Simulation summary

[r2SCAN] BaZrS3 (barium zirconium trisulfide) (space group I4/mcm): C33 = 155.4 GPa, C44 = 25.89 GPa, Poisson's ratio ν_H in the Hill approximation = 0.296, polycrystalline longitudinal elastic wave velocity v_l = 5.357 km s⁻¹, polycrystalline transverse sound velocity = 2.885 km s⁻¹, Θ_D (elastic) = 327.7 K